First-principles data

With r2SCAN meta-GGA, we obtain for TaHfGe4 (space group C2/m, No. 12) an average Ta-site bond length (10 nearest neighbors) of 2.792 Å.